reaction W((CH3)3CN)2(N(CH3)2)2(g) + 2 SiCl4(g) + 5 H2(g) → WSi2(s) + 2 CH3C(CH2)CH3(g) + 2 CH3NCH2(g) + 8 HCl(g) + 2 NH3(g)
functional: ωB97M(2) with measured sublimation enthalpies and rev-vdW-DF2's formation energy of the solid
remark: the same calculation in ωB97M-V missed its lab check
enthalpy of reaction at 298 K: 7.72 eV